DFT results

La5PS4 (No. 139) by r2SCAN+rVV10 -> band centre from the Fermi level (filled shells, S 3p) -4.59 eV
La2CoSb4 (No. 115) by r2SCAN+rVV10 -> band centre from the Fermi level (filled shells, Sb 5s) -9.17 eV, electrons per atom (filled shells, Sb 5p) 3.5, band centre from the Fermi level (filled shells, Sb 5p) -2.49 eV
La2Ni4CuP3 (No. 115) by r2SCAN -> band centre from the Fermi level (filled shells, Cu 3d) -3.18 eV, electrons per atom (filled shells, P 3p) 3.8, band centre from the Fermi level (filled shells, P 3p) -4.20 eV
La4SnAs2S (No. 10) by r2SCAN+rVV10 -> band centre from the Fermi level (filled shells, Sn 5p) -0.95 eV, electrons per atom (filled shells, As 4s) 1.5, band centre from the Fermi level (filled shells, As 4s) -10.05 eV, electrons per atom (filled shells, As 4p) 3.8, band centre from the Fermi level (filled shells, As 4p) -2.12 eV, electrons per atom (filled shells, S 3p) 4.7